First-principles data

## Sn3CdSSe3 (space group R3m)
SevenNet-l3i5 (machine-learned potential) results
remark: without LO-TO splitting
highest optical phonon frequency at Γ: 186 cm⁻¹

## CdBe2Zn2Se5 (space group R3m)
r²SCAN results
remark: without LO-TO splitting
highest optical phonon frequency at Γ: 546 cm⁻¹

## CaSc2TiO6 (space group R3)
MACE-MPA-0 (machine-learned potential) results
remark: without LO-TO splitting
highest optical phonon frequency at Γ: 635 cm⁻¹

## anti-Ruddlesden–Popper Ca4As2O (space group I4/mmm)
r²SCAN results
remark: without LO-TO splitting
highest optical phonon frequency at Γ: 438 cm⁻¹

## ZrAl3-type Pd3In (space group I4/mmm), +2% biaxial strain in the (100) plane
PBEsol results
remark: without LO-TO splitting
highest optical phonon frequency at Γ: 201 cm⁻¹

## Cu3Au-type PtNi3
HSE06 results
remark: without LO-TO splitting
highest optical phonon frequency at Γ: 237 cm⁻¹

## Hf2SnS6 (space group P-3m1), at 1 GPa
HSE06+D3 results
remark: without LO-TO splitting
highest optical phonon frequency at Γ: 376 cm⁻¹

## ScVB4 (space group Immm)
SevenNet-l3i5 (machine-learned potential) results
remark: without LO-TO splitting
highest optical phonon frequency at Γ: 879 cm⁻¹

## cubic perovskite BaFeO3, +1.2% biaxial strain in the (111) plane
PBEsol results
remark: without LO-TO splitting
highest optical phonon frequency at Γ: 441 cm⁻¹

## BaCaF4 (space group Cmc21)
PBEsol results
remark: without LO-TO splitting
highest optical phonon frequency at Γ: 428 cm⁻¹

## Cu2Ga2GeO6 (space group C2/m), at 9 GPa
PBEsol results
remark: without LO-TO splitting
highest optical phonon frequency at Γ: 745 cm⁻¹

## Ti2W (space group I4/mmm), +3% biaxial strain in the (001) plane, other dimensions held
SevenNet-0 (machine-learned potential) results
remark: without LO-TO splitting
highest optical phonon frequency at Γ: 231 cm⁻¹

## BaBiO2I (space group I4mm)
r2SCAN+D4 results
remark: without LO-TO splitting
highest optical phonon frequency at Γ: 402 cm⁻¹

## LaH2Br (space group R-3m)
LDA results
remark: without LO-TO splitting
highest optical phonon frequency at Γ: 1125 cm⁻¹

## MoAs2 (space group Cmc21)
PBEsol results
remark: without LO-TO splitting
highest optical phonon frequency at Γ: 302 cm⁻¹

## AlCl3 (space group R-3), at 6 GPa
vdW-DF2 results
remark: without LO-TO splitting
highest optical phonon frequency at Γ: 431 cm⁻¹